Within r²SCAN+rVV10, a RuAl(110)/Pca2_1-Hf₀.₅Zr₀.₅O₂(001)/RuAl(110) heterostructure under short-circuit boundary conditions (8 cation planes thick, ordered alloy, CsCl-type RuAl strained to fit the film, abrupt single-domain model, polarization counted from cubic fluorite, with 1/2 O removed and 1/2 F added for each outermost cation at its top interface, at the top electrode) (remark: this method missed its lab check; includes any change in the interface's bonding) is found to have a change in the electron barrier on polarization switching (pointing away from the electrode minus toward it) of -0.73 eV and an effective screening length of -0.055 Å.
Within LAK on r²SCAN geometries, an In atom (bonded to 5 O; 3.93 Å from the defect) at interstitial H (charge +1; as a hydroxyl; nearest metals In at 2.5 Å, In at 2.7 Å, In at 2.7 Å, In at 2.8 Å and In at 2.9 Å) in amorphous In-Ga oxide (In:Ga = 2:1) (remark: such values missed their lab check, which had only other elements; a learned potential made the glass; the sign means little, as η is near 1) is found to have a quadrupole coupling C_Q of ¹¹⁵In of 158 MHz.